Q: What does HSE06 ΔSCF on r²SCAN+rVV10 geometries give for a C atom (in CHF2; bonded to H and 2 F, and to C of the surface) of reacted CF2 (turned into CHF2 (with H from the slab, on C)) on trimethylsilylated α-cristobalite SiO$_2$(101) (2.4 OSiMe3/nm², 2.4 OH/nm²) (surface concentration Γ = 0.61 nm⁻²) (remark: not checked against measurements; one of several forms of this termination; other products may be lower)?
A: The C 1s core-level shift with respect to C bound to 2 F atoms in gaseous CF$_2$ is -3.51 eV.

Q: What does HSE06 ΔSCF on r²SCAN+rVV10 geometries give for a C atom (in C5HF6O2; bonded to O and 2 C; one of 2 alike) of reacted hexafluoroacetylacetone (enol) (split into C5HF6O2 (on Hf) and H (on O)) on hydroxylated monoclinic HfO$_2$(-111) surface (2.3 terminal OH/nm², 2.3 bridging OH/nm²) (surface concentration Γ = 0.76 nm⁻²) (remark: not checked against measurements; other products may be lower; less sure, as electrons probably drifted into a level that the hole pulls down)?
A: The chemical shift in C 1s binding energy against C bonded to O and 2 C in gaseous 1,1,1,5,5,5-hexafluoro-2,4-pentanedione (bonds of 1.23, 1.43 and 1.54 Å to heavy atoms) is -1.60 eV.

Q: What does r²SCAN ΔSCF on HSE06 geometries give for a C atom (bonded to 3 C at 1.63 to 1.64 Å and 1 Cl at 1.79 Å; bonded to the added Cl; 0.9 Å into the 4H-SiC from the interface at the Si face (0001) of 4H-SiC) at a C dangling bond (backed by three C, a C on a Si site of the top layer) with added Cl (charge 0; at the interface at the Si face (0001) of 4H-SiC) in a stack of atomistic model 4 of SiO$_2$ on the basal planes of 4H-SiC (remark: atoms' shifts narrowly missed their lab check; one small model of the interface)?
A: The C 1s CLS vs. the same atom with the defect absent is 1.31 eV.

Task: estimate the RPBE ΔSCF on r²SCAN+rVV10 geometries result for a C atom (in C3H5O; bonded to 3 H and C) of reacted EtCOOH (split into C3H5O (on Ni and Si) and OH (on Si)) on bare NiSi(010), in the setting Pnma, whose b is the shortest axis (coverage 0.89 per nm²) (remark: not checked against measurements; the thin slab distorts; the surface is metastable, as it has a lower form; other products may be lower).
Answer: shift in carbon 1s binding energy from that of C bonded to 3 H and C in propionic acid vapor, once the pre-adsorption surface work function is added -1.88 eV

Q: What does r²SCAN ΔSCF on r²SCAN+rVV10 geometries give for a C atom (bonded to 3 H and C; one of 2 alike) of intact adsorbed AlMe2(OiPr) on Mo(110) with one threefold-site O atom per two top-layer Mo atoms (2×1 periodicity) (surface concentration Γ = 0.89 nm⁻²) (remark: not checked against measurements; at best metastable, as a reacted form is lower)?
A: The core-level C 1s binding-energy shift (relative to C bonded to 3 H and C in gaseous AlMe2(OiPr), after adding the adsorbate-free surface's work function) is -0.72 eV, the initial-state part of the C 1s shift (relative to C bonded to 3 H and C in gaseous AlMe2(OiPr), after adding the adsorbate-free surface's work function) is 1.15 eV and the final-state (screening) part of the C 1s shift (relative to C bonded to 3 H and C in gaseous AlMe2(OiPr), after adding the adsorbate-free surface's work function) is -1.87 eV.

Q: What does HSE06 ΔSCF on r²SCAN+rVV10 geometries give for a C atom (in C5H7O; bonded to O and 2 C) of reacted acetylacetone (enol) (split into C5H7O (on Si) and OH (on Si)) on clean Si(100)-p(2×2) surface with asymmetric dimers (surface concentration Γ = 0.85 nm⁻²) (remark: not checked against measurements; other products may be lower; less sure, as electrons probably drifted into a level that the hole pulls down)?
A: The ΔE$_b$(C 1s) relative to the C site in an isolated Hacac molecule bonded to O and 2 C (non-H neighbors at 1.25, 1.43 and 1.50 Å) is -1.46 eV.

Q: What does RPBE ΔSCF on r²SCAN+rVV10 geometries give for a C atom (in C10H9Co2O4; bonded to C and 2 Co, and to 2 Ru of the surface) of reacted dicobalt hexacarbonyl tert-butylacetylene (split into C10H9Co2O4 (on Al and Ru), 2 × CO (on Ru) and H (on Ru)) on bare RuAl(110) (coverage 1.00 per nm²) (remark: not checked against measurements; other products may be lower)?
A: The core-level C 1s binding-energy shift (relative to C bonded to H, C and 2 Co in gaseous CCTBA, after adding the adsorbate-free surface's work function) is -1.38 eV.

Q: What does r²SCAN ΔSCF on r²SCAN+rVV10 geometries give for a C atom (bonded to 3 C and Ru; C-C 1.43 to 1.49 Å, C-Ru 2.21 Å) of intact adsorbed Ru(EtCp)2 on adsorbate-free Rh (111) facet (surface concentration Γ = 1.01 nm⁻²) (remark: not checked against measurements; partly dissociated, with a bond stretched by over 18%)?
A: The core-level C 1s binding-energy shift (relative to C bonded to 3 C and Ru in gaseous Ru(EtCp)2, after adding the adsorbate-free surface's work function) is -0.12 eV, the initial-state part of the C 1s shift (relative to C bonded to 3 C and Ru in gaseous Ru(EtCp)2, after adding the adsorbate-free surface's work function) is 2.05 eV and the final-state (screening) part of the C 1s shift (relative to C bonded to 3 C and Ru in gaseous Ru(EtCp)2, after adding the adsorbate-free surface's work function) is -2.17 eV.

Task: estimate the RPBE ΔSCF on r²SCAN+rVV10 geometries result for a C atom (in C8H13Pt; bonded to 3 H and Pt, and to W of the surface) of reacted Pt(MeCp)Me3 (split into C8H13Pt (on W) and CH3 (on W)) on adsorbate-free W (110) facet (surface concentration Γ = 0.88 nm⁻²) (remark: not checked against measurements; other products may be lower).
Answer: ΔBE(C 1s) vs. C bonded to 3 H and Pt in MeCpPtMe3(g), after adding the work function Φ of the adsorbate-free surface -0.63 eV

Task: estimate the r²SCAN ΔSCF on r²SCAN+rVV10 geometries result for a C atom (bonded to 3 H and N; one of 4 alike) of intact adsorbed Zr(NEtMe)4 on bare (0001) surface of α-Al$_2$O$_3$ (surface concentration Γ = 0.73 nm⁻²) (remark: not checked against measurements).
Answer: C 1s photoemission binding-energy shift ΔE$_b$ from the C site bonded to 3 H and N in an isolated TEMAZr molecule -0.23 eV, initial-state part of the C 1s shift (relative to C bonded to 3 H and N in gaseous Zr(NEtMe)4) 0.63 eV and final-state (screening) part of the C 1s shift (relative to C bonded to 3 H and N in gaseous Zr(NEtMe)4) -0.86 eV

Task: estimate the r²SCAN ΔSCF on r²SCAN+rVV10 geometries result for a C atom (in C2H5Zn; bonded to 2 H, C and Zn) of reacted ZnEt2 (split into C2H5Zn (on Ir) and C2H5 (on Ir)) on Ir(111) with a quarter monolayer of O adsorbed at fcc hollows in a (2×2) pattern (surface concentration Γ = 0.98 nm⁻²) (remark: not checked against measurements; other products may be lower).
Answer: core-level C 1s binding-energy shift (relative to C bonded to 2 H, C and Zn in gaseous ZnEt2, after adding the adsorbate-free surface's work function) -1.00 eV, initial-state part of the C 1s shift (relative to C bonded to 2 H, C and Zn in gaseous ZnEt2, after adding the adsorbate-free surface's work function) 1.06 eV and final-state (screening) part of the C 1s shift (relative to C bonded to 2 H, C and Zn in gaseous ZnEt2, after adding the adsorbate-free surface's work function) -2.06 eV

Task: estimate the RPBE ΔSCF on r²SCAN+rVV10 geometries result for a C atom (bonded to 3 H and S) of intact adsorbed MeSH on adsorbate-free Ru (0001) facet (surface concentration Γ = 0.99 nm⁻²) (remark: not checked against measurements; at best metastable, as a reacted form is lower).
Answer: core-level C 1s binding-energy shift (relative to C bonded to 3 H and S in gaseous MeSH, after adding the adsorbate-free surface's work function) -1.74 eV

Task: estimate the r²SCAN ΔSCF on r²SCAN+rVV10 geometries result for a C atom (in a molecule with no bond to the surface; bonded to 3 H and C; one of 2 alike) of intact adsorbed Ru(EtCp)2 on amorphous InGaZnO4 with 6.9 OH per nm² (coverage 0.86 per nm²) (remark: not checked against measurements; one small patch, and a learned potential made the glass; the surface is metastable, as it has a lower form).
Answer: core-level C 1s binding-energy shift (relative to C bonded to 3 H and C in gaseous Ru(EtCp)2) -0.72 eV, initial-state part of the C 1s shift (relative to C bonded to 3 H and C in gaseous Ru(EtCp)2) 0.37 eV and final-state (screening) part of the C 1s shift (relative to C bonded to 3 H and C in gaseous Ru(EtCp)2) -1.09 eV

Q: What does HSE06 ΔSCF on r²SCAN+rVV10 geometries give for a C atom (in C2H6Al; bonded to 3 H and Al, and to Si of the surface) of reacted AlMe3 (split into C2H6Al (on Ge and Si) and CH3 (on Si)) on Si$_{0.5}$Ge$_{0.5}$(100)-p(2×2) (clean, asymmetric-dimer model) (surface concentration Γ = 0.82 nm⁻²) (remark: not checked against measurements; one random arrangement of the alloy; other products may be lower)?
A: The C 1s XPS chemical shift vs. gas-phase Al(CH3)3 (its C bonded to 3 H and Al) is 0.48 eV.

Q: What does LAK ΔSCF on r²SCAN geometries give for a C atom (bonded to 6 Ti at 2.02 to 2.16 Å; 4.0 Å from the defect's centre; 2.0 Å into the electrode from the electrode's outer plane) at O on C's site (2.1 Å into the electrode from the electrode's outer plane) in a stack of monoclinic HfO2(001) between Ti3AlC(001) electrodes (remark: atoms' shifts narrowly missed their lab check; one small model of the interface; the stack's own moments are left out)?
A: The C 1s CLS vs. the same atom with the defect absent is 0.04 eV.

Task: estimate the PBEsol ΔSCF on r²SCAN+rVV10 geometries result for a C atom (in CH3AlCl; bonded to 3 H and Al) of the adsorbed product of the step N-H* + AlMe2Cl → N-AlMeCl* + CH4 on AlN(10-10), with one NH2 on each top Al and one H on each top N (coverage 1.08 per nm²) (remark: not checked against measurements; the product may have lower forms).
Answer: shift in C 1s binding energy from that of C bonded to 3 H and Al in gas-phase dimethylaluminum chloride (DMAC) -2.09 eV

Task: estimate the r²SCAN ΔSCF on r²SCAN+rVV10 geometries result for a C atom (in C2H7GaN; bonded to 2 H, C and Ga) of the adsorbed product of the step N-GaEt2* + NH3 → N-GaEt(NH2)* + C2H6 (earlier: GaEt3 binds at N-H and loses Et as C2H6) on (0001)-oriented β-Si$_3$N$_4$ with surface concentrations of 6.0 × 10¹⁴ NH$_2$/cm² and 6.0 × 10¹⁴ NH/cm² (surface concentration Γ = 0.67 nm⁻²) (remark: not checked against measurements; the product may have lower forms).
Answer: core-level C 1s binding-energy shift (relative to C bonded to 2 H, C and Ga in gaseous GaEt3) -1.54 eV, initial-state part of the C 1s shift (relative to C bonded to 2 H, C and Ga in gaseous GaEt3) -0.56 eV and final-state (screening) part of the C 1s shift (relative to C bonded to 2 H, C and Ga in gaseous GaEt3) -0.98 eV